First-principles data

Calculations on monoclinic Zn₄₇Cr₁₅Zr₂N₆₄ (#8) (compare: mixture) with PBEsol yield a volume calculated with the PBEsol functional of 11.31 Å3/atom and a PBEsol formation enthalpy ΔHf at 0 K of -0.256 eV per atom.
With r²SCAN, we obtain for the tetragonal W₅Si₆(001) surface (#139) an E_surf of 2.54 J m-2.
Calculations on the (001) surface of LiCa2Mg12Ni4AlO20 (C2/m) (against: Si) with band alignment (HSE06, as a correction to r2SCAN+U+rVV10) yield a HSE06 conduction-band discontinuity ΔEC at the lowest-energy face with respect to silicon of 4.44 eV, a hole barrier height from Si (HSE06, most stable facet) of -0.56 eV and a lowest barrier to carrier injection from silicon with the HSE06 hybrid functional of -0.56 eV.
With r2SCAN+rVV10, we obtain for tetragonal Ba₂InAs₂F (#132) a formation energy per atom of -1.84 eV per atom.
Calculations on orthorhombic Ba₃Cu₄Si₂ (#65) (compare: mixture) with RPBE yield a V0 (RPBE) of 26.64 Å3/atom and a ΔEf (RPBE) of -0.155 eV per atom.
Calculations on orthorhombic NaFePt₂ (#62) with r²SCAN yield a density ρ of 11.49 g/cm³, a decomposition energy (negative if stable) of 241 meV/atom, an atomization energy per atom of 4.38 eV per atom and a DOS at EF of 0.38 per eV per atom.
With r2SCAN+rVV10, we obtain for the (0001) surface of Lu3MgAs3Te (P-3m1) an electron work function of 6.06 eV.
With r²SCAN, we obtain for TbAlSi2 (P-3m1) (remark: 4f levels left out) a theoretical Eg of 0.00 eV.
With r²SCAN, we obtain for the orthorhombic BaRu₂Si₂(111) surface (#70) an E_surf of 1.19 J m-2.
Calculations on rhombohedral europium(III) borate (EuBO₃) (#167) with HSE06 yield a theoretical Eg of 2.94 eV.
Calculations on Ac3Os4Ge13 (I-4m2) with r²SCAN yield a cell volume per atom of 20.4 Å3/atom.
Calculations on orthorhombic PtSc₂₄Te₁₂S₂₃ (#25) with HSEsol yield a bandgap calculated with spin–orbit coupling (SOC) of 1.42 eV, a density ρ of 4.06 g/cm³ and a decomposition energy (negative if stable) of 52 meV/atom.
With HSE06+D3, we obtain for triclinic CuIn₄SbF₂₀ (#2) a theoretical Eg of 3.23 eV.
Calculations on the (001) surface of PrRhGe2 (Cmcm) with r²SCAN yield an electron work function of 3.99 eV.
Calculations on the (0001) surface of MgPdUO6 (P312) with r²SCAN yield an E_surf of 0.64 J m-2.
Calculations on orthorhombic Na₃La₂(BO₃)₃ (#38) with r²SCAN yield a magnetic moment of 0.00 μB per atom.
Calculations on alpha-YPS with r2SCAN+rVV10 yield a K0 of 103 GPa. When Y2Si2O7 (γ, P21/c) is measured, the bulk modulus is 112 GPa (ceramic).
Calculations on tetragonal Ag₂MgGeTe₄ (#121) with r2SCAN+rVV10 yield a magnetic moment of 0.00 μB per atom.
With r²SCAN, we obtain for ilmenite cadmium metastannate a magnetic moment of 0.00 μB per atom.
With QSGW, we obtain for Zn2H2O (I-4m2) a QSGW direct band gap of 6.29 eV.
Calculations on tau-Co₂₁Al₂B₆ with r²SCAN yield a formation energy per atom of -0.16 eV per atom.
Calculations on tetragonal ZnGa₂GeAs₄ (#82) with r2SCAN+rVV10 yield a cell volume per atom of 22.4 Å3/atom.
Calculations on rhombohedral Rb₃Rh₂I₉ (#167) with vdW-DF-cx yield a cell volume per atom of 37.5 Å3/atom.
With r²SCAN, we obtain for orthorhombic Sr₃Ag₂As₃ (#63) a decomposition energy (negative if stable) of 50 meV/atom and a DOS at EF of 0.31 per eV per atom.
With r²SCAN, we obtain for monoclinic Y₈Al₃AsO₁₉ (#4) a magnetic moment of 0.00 μB per atom.
With r²SCAN, we obtain for monoclinic Ga₄As₂O₉ (#10) a modulus of elasticity in shear of 59 GPa and a Young's modulus E of 152 GPa.
With HSE06, we obtain for monoclinic Hg₈Cd₇PdO₁₆ (#12) a formation energy per atom of -0.62 eV per atom.
Calculations on tetragonal Ta₂Se (#129) with r2SCAN+D4 yield a modulus of elasticity in shear of 43 GPa and a Young's modulus E of 110 GPa.
With r²SCAN, we obtain for orthorhombic Sc₂SbSe (#62) a density ρ of 5.16 g/cm³, a decomposition energy (negative if stable) of -15 meV/atom, an atomization energy per atom of 4.78 eV per atom and a DOS at EF of 0.43 per eV per atom.
Calculations on orthorhombic Zn₂AlO₂(BO₃) (#55) with r²SCAN yield a modulus of elasticity in shear of 79 GPa and a Young's modulus E of 207 GPa.
With r²SCAN, we obtain for the tetragonal TiV₄MnRu₂(113) surface (#123) an E_surf of 2.99 J m-2.
Calculations on trigonal TaNb₂C₂HS (#164) with r²SCAN yield a cell volume per atom of 12.3 Å3/atom.